{"formula": "hydroxylated α-quartz SiO₂(0001) (9.7 geminal silanols/nm²)", "case": "etch step (*O)SiF3 + PF3(g) → *OPF2 + SiF4(g) (PF3 breaking the last Si-O back bond; once the site has reacted with 1 HF), supercell cross-section 1.44 nm²", "xc": "HSE06-D3(BJ)//r2SCAN+rVV10", "remark": "r2SCAN+rVV10 missed its lab check on barriers", "intrinsic activation barrier (referenced to the adsorbed reactants) [eV]": 2.57, "barrier height relative to the separated reactants [eV]": 2.38, "transition-state energy relative to the adsorbed products [eV]": 2.28, "largest forward energy span between any two states of the reaction profile, including desorption [eV]": 2.57}
{"formula": "ordered Hf₀.₅Zr₀.₅O₂", "sg": "Pc, No. 7", "case": "Mn_{Hf} center, polar orthorhombic phase, Hf and Zr in alternate (001) planes, charge +1, spin 2, about C1 symmetry, nucleus: Mn with 6 O at 1.87 to 1.99 Å, part of the defect and with the most spin", "xc": "DD-PBE0 on HSE06 geometries", "remark": "transition-metal guests' couplings missed their lab check; a state with opposed spins is lower; the ground state is unsure; the orbital term is left out, and may be large", "isotropic ⁵⁵Mn HFC a_iso [MHz]": -99.4, "axial hyperfine constant b(⁵⁵Mn) (A∥ = A_iso + 2b) [MHz]": -6.05}
{"formula": "an O vacancy near the interface of orthorhombic Hf0.5Zr0.5O2(100) on amorphous Al2O3", "case": "0.8 Å into the orthorhombic Hf0.5Zr0.5O2 from interface 1, at a site bonded to 1 Al + 1 Hf + 1 Zr", "xc": "TASK", "remark": "one site in one model; shallow levels aren't counted", "preferred charge state with EF at the top of the valence band of orthorhombic Hf₀.₅Zr₀.₅O₂ [e]": 2, "lowest-formation-energy charge state at the CBM of orthorhombic Hf₀.₅Zr₀.₅O₂ [e]": 0.00}
{"formula": "a-InGaZnO (In:Ga:Zn = 1:4:1)", "case": "Ga atom (neighbours O at 1.88, 1.89, 2.02 and 2.06 Å; H at 1.66 Å; nearest metal Zn at 3.04 Å; 1.66 Å from the defect) at interstitial H (charge -1; as H on metal; nearest metals Ga at 1.7 Å, Ga at 1.8 Å, Ga at 2.6 Å, Zn at 2.7 Å and In at 3.1 Å)", "xc": "r²SCAN", "remark": "such values missed their lab check; a learned potential made the glass; usually not the lowest form at this charge", "⁷¹Ga quadrupolar coupling constant C_Q [MHz]": -13.1, "quadrupolar asymmetry": 0.18}
{"formula": "rutile O₂Ti", "case": "Pd_{Ti} center, total spin moment of 1 μB in the -1 charge state and 2 μB in the -2 charge state", "xc": "DD-r2SCAN", "remark": "depends on the cell's size; the host also self-traps holes; such values missed their lab check", "vertical transition energy for radiative hole capture, initial charge state -2 [eV]": 0.91, "E_abs for hole photoemission to the valence band from q = -1 (vertical) [eV]": 3.16}
{"formula": "reaction Al(N(CH3)2)2(Me-amd)* → Al(N(CH3)2)2* + Me-amd* on Al-terminated NiAl(100)", "case": "Me-amd: N,N'-dimethylacetamidinate", "xc": "rev-vdW-DF2", "remark": "the barrier may be far too high, as the path may not begin at the reactant's lowest pose", "d(Al–N) at the transition state for the bond being cleaved [Å]": 3.29, "abs(ν_imag) at the TS, rigid slab [cm^-1]": 31, "q_Bader(ads) at the TS [e]": -2.93, "ZPE correction to Ea,fwd [eV]": -0.03}
{"formula": "a-InGaZnO (In:Ga:Zn = 3:2:1)", "case": "36 In atoms, pristine, quenched model 3", "xc": "LAK on r2SCAN geometries", "remark": "such values missed their lab check, which had only other elements; a learned potential made the glass", "mean absolute ¹¹⁵In quadrupolar coupling constant C_Q over all sites [MHz]": 187, "average absolute ¹¹⁵In NQCC (C_Q) across the 13 sites bonded to 5 O atoms [MHz]": 197, "average absolute ¹¹⁵In NQCC (C_Q) across the 23 sites bonded to 6 O atoms [MHz]": 181}
{"formula": "hexagonal La₂O₃", "sg": "P3̄m1, No. 164", "case": "N_{O} center, total magnetic moment 1 μB for q = +6 and 0 μB for q = +5, metastable configuration at q = +5", "xc": "HSE06", "remark": "it has rearranged away from the named sites; one charge is never the lowest (negative U); an unsure charge correction; the host also self-traps holes; such energies were too low in their lab check", "E_abs for hole photoemission to the valence band from q = +6 (vertical) [eV]": 2.38}
{"formula": "BaF₂(111) slab", "case": "top Ba atom (originally bonded to 7 F) carrying 1 TMEDA (TMEDA = tetramethylethylenediamine), 1.48 nm^2 surface supercell", "xc": "r2SCAN+rVV10", "Bader atomic charge of Ba [e]": 1.71, "total Bader charge on the ligands [e]": 0.03, "outward atomic displacement of Ba [Å]": 0.08, "shortest surface bond of the Ba atom [Å]": 2.62, "residual coordination number of the Ba atom to the surface": 7}
{"formula": "ZnInGaO4", "sg": "R3m", "case": "Zr on Ga's site, ordered model, charge +1, no free-carrier scattering, 1e20 defects/cm³", "xc": "HSE06 (partly with r2SCAN force constants) + T-matrix and Boltzmann transport", "remark": "the same calculation in r2SCAN missed its lab check on dopants that give free carriers; the real, disordered material conducts heat much less well", "average inverse relaxation time for phonon-defect scattering at 1.5 THz (mass term only) [ns⁻¹]": 0.052}
{"formula": "a-Si₃N₄ surface at coverages of 4.3 nm⁻² for NH₂ and 4.3 nm⁻² for NH", "case": "etch step (*N)3SiF + HCl(g) → (*N)2SiClF + *NH (HCl breaking the Si-N back bond), 1.16 nm² slab cell, reaction at the Si with starting bonds of 1.60 Å to F and 1.73, 1.76 and 1.78 Å to N, of which the 1.73 Å one is cleaved", "xc": "transition-state theory on HSE06-D3(BJ)//r2SCAN+rVV10", "remark": "r2SCAN+rVV10 missed its lab check on barriers; a higher saddle may lie on the way; a lower path may exist; a proton is already shared or passed in the adsorbed state; its edge-sharing tetrahedra may be unusually reactive; one patch of a glass that a learned potential made; one site of one small amorphous model; the surface is metastable, as it has a lower form", "log₁₀ of the surface reaction rate constant k (s⁻¹) from the adsorbed state at 25 °C": -15.7, "log₁₀ of the surface reaction rate constant k (s⁻¹) from the adsorbed state at 250 °C": -3.6, "log₁₀ of the surface reaction rate constant k (s⁻¹) from the adsorbed state at 600 °C": 2.9}
{"formula": "the reaction Ru(Me-amd)2(CO)2* → Ru(Me-amd)2(CO)* + CO* on Ru(10-15) precovered with 1.8 Me-amd per nm²", "case": "1.69 nm² cell, Me-amd: N,N'-dimethylacetamidinate", "xc": "rev-vdW-DF2", "remark": "this method missed its lab check on clean surfaces' barriers; it binds differently on the clean surface", "coverage-induced shift of the transition-state energy from its clean-surface value, both relative to the gas phase [eV]": 1.68}
{"formula": "GaSb (gallium antimonide)", "sg": "F4̄3m, No. 216", "case": "uniaxial tension along [111] superimposed on a constant hydrostatic tensile stress of 2 GPa, other stress components relaxed, stress and strain relative to the hydrostatic state", "xc": "r²SCAN", "transverse strain ε⊥ orthogonal to [11̄0] and the load under an applied tensile strain of 1% [%]": -0.1, "transverse strain ε⊥ orthogonal to [11̄0] and the load under an applied tensile strain of 2.5% [%]": -0.3, "transverse strain ε⊥ orthogonal to [11̄0] and the load under an applied tensile strain of 5% [%]": -0.6, "transverse strain ε⊥ orthogonal to [11̄0] and the load under an applied tensile strain of 7.5% [%]": -0.7, "transverse strain ε⊥ orthogonal to [11̄0] and the load under an applied tensile strain of 10% [%]": -0.9, "transverse strain ε⊥ orthogonal to [11̄0] and the load under an applied tensile strain of 12.5% [%]": -0.9}
{"formula": "bulk FeF3", "sg": "R-3c", "case": "etch reaction FeF3(s) + 2 Hhfac(g) → FeF(hfac)2(g) + 2 HF(g)", "xc": "ωB97M-V//r2SCAN+rVV10", "remark": "only r2SCAN+rVV10 has a lab check's verdict", "overall reaction energy, normalised to the number of atoms removed [eV]": 1.71}
{"formula": "reaction Ni(cyclo[CCHCHCHCH])(Cp)* → Ni(Cp)* + cyclo[CCHCHCHCH]* on Ni/Si-terminated NiSi(010) (axes b < a < c)", "xc": "rev-vdW-DF2", "remark": "this method missed its lab check; an adsorbate's ring lies on the surface, and has nearly left its metal; the surface itself rearranges; the barrier may be far too high, as the path may not begin at the reactant's lowest pose", "transition-state energy relative to the adsorbed reactant [eV]": 0.46}
{"formula": "single La impurity atom in a bond-switched amorphous SiO₂ network at ordinary density", "case": "charge +1, Fermi level at the gap centre, ⟨lowest-energy site⟩ averaged over the simulation cells", "xc": "PBEsol on r2SCAN geometries", "remark": "not checked against measurements; the glass is a bond-switching model", "solution energy with respect to elemental bulk La [eV]": -1.20, "E_sol vs. isolated La atom [eV]": -5.94}
{"formula": "gas-phase proton-transfer reaction MoO(OH)₂Cl₂ + H₂O → MoO(OH)₃Cl + HCl", "xc": "PW6B95-D3(BJ)//ωB97X-D3(BJ)", "remark": "the same calculation in ωB97M-V missed its lab check on transition metals' reaction enthalpies", "ΔrH(298 K) [kJ mol⁻¹]": 21.3}
{"formula": "SiCl₄* on Si-terminated Mo₃Si(110) precovered with 8.9 Si*/nm²", "case": "cell cross-section 1.35 nm^2", "xc": "rev-vdW-DF2", "Bader charge on the adsorbate (net) [e]": -0.05, "adsorption-induced work function change [eV]": -0.06, "largest harmonic frequency of the adsorbed species [cm^-1]": 593}
{"formula": "silver at the coincidence-lattice interface of rhodium (111) with the tantalum-terminated (0001) face of WC-type TaN", "case": "interfacial solute density of one atom per 1.00 nm², 16:13 surface cells in coincidence at 13.9°, TaN side strained by 1.5% and 1.5%", "xc": "RPBE", "remark": "not checked against measurements; an idealized interface, with no sites tried inside the TaN", "minimum segregation energy over all sites, relative to a substitutional site in bulk Rh (negative if bound) [eV]": -0.37}
{"formula": "Rh", "sg": "Fm3̄m, No. 225", "case": "randomly placed Zr atoms on Rh sites, mean over directions with stationary atoms, 12.0 defects for every 100 sites of the host lattice", "xc": "r2SCAN + Kubo-Greenwood on PBEsol geometries", "ρ0 [μΩ cm]": 39.4, "specific residual resistivity of the defects ρ0/c [μΩ cm per % of sites]": 3.3}
{"formula": "4H-CSi", "case": "Sc_{Si}-Ti_{Si} complex, 4H polytype, charge 0, spin 1/2, on the quasi-cubic site of Si and the quasi-cubic site of Si, about C1 symmetry, nucleus: C with 4 Si at 1.90 to 1.93 Å, 3.19 Å from the atom with the most spin", "xc": "PBEsol on HSE06 geometries", "¹³C isotropic hyperfine parameter a_iso [MHz]": 2.40, "b(¹³C) (where A∥ = a + 2b) [MHz]": 3.63, "Voronoi spin population of the atom [electrons]": 0.033}
{"formula": "elementary step CCCHCO* + * → CHCC* + CO* on Ir(100)", "xc": "harmonic transition-state theory on RPBE//rev-vdW-DF2", "decadic logarithm of the forward rate coefficient in s⁻¹ at 200 °C": 5.4, "decadic logarithm of the forward rate coefficient in s⁻¹ at 300 °C": 6.9, "decadic logarithm of the forward rate coefficient in s⁻¹ at 400 °C": 7.9, "log10(k_rev/s⁻¹) at 300 °C, per site at unit coverages": 1.7}
{"formula": "amorphous AlOF", "case": "ligand transfer F* + AlCl3 → Cl* + AlFCl2, which hands Cl to a top Al atom (originally bonded to 4 F and 2 O), 1.39 nm² cell", "xc": "RPBE//r2SCAN+rVV10", "remark": "not checked against measurements; one site of one small amorphous model; the starting site has a lower form", "most strongly bound state energy found, relative to the isolated reactants [eV]": -0.77, "energy change from the most tightly bound state found to the separated products [eV]": 0.98}
{"formula": "a-InGaZnO (In:Ga:Zn = 2:1:3)", "case": "Zn atom (bonded to 4 O; 3.48 Å from the defect) at an O vacancy (charge +2; the missing O was bonded to 2 In and 2 Zn; nearest metals In at 2.4 Å, In at 2.4 Å, Zn at 2.6 Å, Zn at 3.4 Å and Zn at 3.5 Å)", "xc": "r²SCAN", "remark": "not checked against measurements; a learned potential made the glass; without the cell's charged background, about 0.2 eV higher per unit of positive charge; with the core hole its sign may differ", "Zn 1s BE shift (initial state only) vs. mean Zn BE of the defect-free film [eV]": 0.16, "change in the atom's initial-state Zn 1s binding energy on introducing the defect [eV]": 0.23}
{"formula": "outward diffusion of C at the Mo(111) surface", "case": "1.9 C atoms/nm², from its most stable site up to 2.15 Å deep to that on the surface", "xc": "BEEF-vdW + harmonic transition-state theory on rescaled rev-vdW-DF2 geometries and vibrations", "remark": "the same calculation in rev-vdW-DF2 missed its lab check", "rate constant at 200 °C expressed as log₁₀(k/s⁻¹)": -2.2, "rate constant at 300 °C expressed as log₁₀(k/s⁻¹)": 0.5, "rate constant at 400 °C expressed as log₁₀(k/s⁻¹)": 2.4}
{"formula": "adsorbate-free wurtzite-type ZnO(101̄0)", "case": "C atom (in C2H5S; bonded to 2 H, C and S) of reacted EtSH (split into C2H5S (on Zn) and H (on O)), θ = 0.75 nm⁻²", "xc": "PBEsol ΔSCF on r2SCAN+rVV10 geometries", "remark": "not checked against measurements; other products may be lower", "ΔEB(C 1s) vs. C bonded to 2 H, C and S in the free CH3CH2SH molecule [eV]": -1.28}
{"formula": "amorphous In-Ga-Zn oxide (In:Ga:Zn = 4:1:1)", "case": "In atom (bonded to 6 O; 3.60 Å from the defect) at an O vacancy (charge +2; the missing O was bonded to 3 In and 1 Ga; nearest metals Ga at 2.3 Å, In at 2.6 Å, In at 2.6 Å, In at 2.6 Å and Zn at 2.7 Å)", "xc": "LAK on r2SCAN geometries", "remark": "such values missed their lab check, which had only other elements; a learned potential made the glass; the sign means little, as η is near 1", "¹¹⁵In quadrupolar coupling constant C_Q [MHz]": 251}
{"formula": "(Hf, C)-codoped rock-salt Al₀.₇₅Sc₀.₂₅N with 2.08% of the cations replaced by Hf and 2.08% of the anions by C", "case": "zero stress, one Al₃₅Sc₁₂HfCN₄₇ special quasirandom structure (SQS)", "xc": "r2SCAN+rVV10", "mean atomic charge of Al from Bader analysis [e]": 2.53, "mean atomic charge of Sc from Bader analysis [e]": 1.89, "mean atomic charge of Hf from Bader analysis [e]": 2.33, "mean atomic charge of N from Bader analysis [e]": -2.36, "mean atomic charge of C from Bader analysis [e]": -2.61}
{"formula": "single interstitial Zn atom in a-SiBCN:H with 8% H", "case": "charge state 0, averaged over the lowest-energy site in each cell", "xc": "HSE06 on r2SCAN geometries", "remark": "not checked against measurements; the glass is a bond-switching model; the guest binds to a flaw of the glass in some cells; the glass settled further in some cells", "E_sol vs. isolated Zn atom [eV]": -2.15}
{"formula": "monoclinic O₂Zr", "case": "Sr_{Zr} center, total magnetic moment 0 μB for q = 0 and 1 μB for q = -1, metastable configuration at q = -1", "xc": "r²SCAN", "remark": "one charge is never the lowest (negative U)", "offset ΔQ of the potential energy curve minima for charge states 0 and -1 [amu^½ Å]": 7.21, "maximum ionic displacement between the 0 and -1 charge states [Å]": 1.35}
{"formula": "Y-doped tetragonal (P42/nmc) HfO₂ with Y on 6.25% of cation sites and compensating vacancies on 1.56% of O sites", "case": "polar-phase (001) in-plane lattice, ε∥ = 0%, this phase in its lowest-energy epitaxial orientation, single quasirandom Hf₃₀Y₂O₆₃ supercell", "xc": "PBEsol", "remark": "not checked against measurements; the tetragonal cell is distorted, and is tetragonal only on average", "middle pseudocubic lattice parameter [Å]": 5.086}
{"formula": "a-InGaZnO (In:Ga:Zn = 2:3:1)", "case": "O atom (bonded to 2 In and 1 Ga; to 1 In, 1 Ga and 1 Zn without the defect; 3.46 Å from the defect) at interstitial H (charge +1; as a hydroxyl; nearest metals Zn at 2.5 Å, Ga at 2.6 Å, In at 2.6 Å, In at 2.7 Å and In at 2.7 Å)", "xc": "HSE06 on r2SCAN geometries", "remark": "such values missed their lab check; a learned potential made the glass", "¹⁷O NMR quadrupolar coupling parameter C_Q [MHz]": 3.33}